DFT results

Task: estimate the r2SCAN meta-GGA result for Zr substituting for Al at the (211) twin boundary in θ-CuAl2 (most stable site, one solute atom per 0.74 nm²).
Answer: nearest Cu neighbor distance of the Zr solute 2.70 angstrom, nearest Al neighbor distance of the Zr solute 2.75 angstrom, atoms-in-molecules (AIM) charge of the Zr solute atom 1.28 e and Voronoi volume of the Zr solute 16.4 Å³